When YPd5Se [P4/mmm, no. 123] ([001] axis strained uniaxially by +1.5%) is calculated with v2-sregTM, the R(589 nm) is 52.92 %, the index of refraction at 589 nm is 3.085, the 589 nm extinction coefficient is 3.086, the index of refraction at 193 nm is 1.415 and the 193 nm extinction coefficient is 1.750.
We ran GAM on B2 TiPt [Pm-3m, no. 221] and found that its R(589 nm) is 32.21 %, its index of refraction at 589 nm is 2.352, its 589 nm extinction coefficient is 1.626, its index of refraction at 193 nm is 1.525 and its 193 nm extinction coefficient is 1.956.
We ran AM05 on ScAuGa [P-6m2, no. 187] and found that its R(589 nm) is 49.05 %, its index of refraction at 589 nm is 2.648, its 589 nm extinction coefficient is 2.735, its index of refraction at 193 nm is 1.234 and its 193 nm extinction coefficient is 2.211.
When YPd2Pb2 [I4/mmm, no. 139] is calculated with LAK (remark: doubtful: it relaxed to a cell whose proportions differ from the given one's by over 8%), the R(589 nm) is 44.24 %, the index of refraction at 589 nm is 2.542, the 589 nm extinction coefficient is 2.385, the index of refraction at 193 nm is 0.983 and the 193 nm extinction coefficient is 1.920.